Crystal & Space group & Functional & Remark & Result \\
\hline
Cd$_3$Mn$_2$SeTe$_4$ & I-4m2 & DFT-PBEsol & not the ground state & frequency of the lowest Γ-point optical mode (negative values denote imaginary frequencies) 29.16 cm⁻¹ \\
VRuPtAu & Pmmm & DFT-PBEsol & - & magnetization M 0.12 μ_B/atom \\
PbGe$_4$S$_2$Se$_3$ & R3m & DFT-r2SCAN & - & calculated bandgap energy 0.65 eV \\
Y2SnSe4 & C2/m & DFT (LDA) & - & formation energy per atom -1.43 eV per atom \\